DFT results

Calculations on TaWRe (I4mm) with DFT-r2SCAN yield a formation energy of -0.2 eV per atom.

With DFT-r2SCAN, we obtain for ZnHfO3 (Pc) an average volume per atom of 11 Å³/atom.

With r2SCAN+rVV10, we obtain for CrHfO5 (Pnna) a formation energy of -2.6 eV per atom.

Calculations on MnPt2AsF3 (P-1) with r2SCAN+rVV10 yield a largest atom-resolved magnetic moment of 4.18 μB, a net magnetization of 0.00 T, an absolute value of the spin polarization at E_F of 0.00 % and an energy of the lowest non-ferromagnetic order relative to the ferromagnetic state of -25 meV per magnetic atom.

Calculations on Li3Sc4Cr3O6(CO3)6 (P-1) with DFT-r2SCAN (remark: the magnetic order is undecided) yield a magnetic moment per atom of 0.0 Bohr magnetons per atom.

With DFT-r2SCAN, we obtain for Mn2Co4Ga (P4mm) a density ρ of 8.48 g/cm^3, a signed distance to the hull of all other phases (positive above) of 11 meV per atom, a cohesive energy of 4.21 eV per atom and a density of states at the Fermi energy of 0.60 per eV per atom.

With DFT-r2SCAN, we obtain for Lu5B9O21 (P2/c) a magnetic moment per atom of 0.0 Bohr magnetons per atom.

With r2SCAN+rVV10, we obtain for NbSeO4 (P1) a calculated E_g (direct) of 0.78 eV.

With DFT-r2SCAN, we obtain for Cr7N (P4/mmm) a density ρ of 5.82 g/cm^3, a signed distance to the hull of all other phases (positive above) of 280 meV per atom, a cohesive energy of 3.59 eV per atom and a density of states at the Fermi energy of 0.28 per eV per atom.

With r2SCAN+rVV10, we obtain for MoGe3P5 (P4/nmm) a formation energy of 0.1 eV per atom.

With r2SCANh, we obtain for Ca3N2 (Ia-3) a calculated bandgap energy of 2.1 eV. As measured, it has a band gap of 1.55 eV (α, anti-bixbyite).

With DFT-r2SCAN, we obtain for Sr2GeO3 (Pbca) an average volume per atom of 17 Å³/atom.

Calculations on La7Zr5Os3O28 (R-3m) with DFT-HSE06 yield a calculated bandgap energy of 2.1 eV.

With DFT-r2SCAN, we obtain for Ca2TiO4 (Pnma) (no spin) a calculated bandgap energy of 4.8 eV.

With r2SCAN+U, we obtain for Ba2TiF6 (P21) a magnetic moment per atom of 0.0 Bohr magnetons per atom.

Calculations on Ga2S9 (Aea2) with r2SCAN+rVV10 yield a formation energy of -0.3 eV per atom.